DFT results

HSE03 gives cubic indium phosphide (space group #216) ([111] axis strained by +2.4%, remaining dimensions unchanged) a calculated band gap of 1.1 eV. Measurements on unstrained InP (F-43m) find a band gap of 1.34 eV (298 K). DFT-PBEsol predicts that sphalerite (zinc sulfide) ([001] axis strained by +3%, remaining dimensions unchanged) has a calculated band gap of 1.9 eV. Experiment gives unstrained ZnS (zincblende, F-43m) a band gap of 3.68 eV (300 K).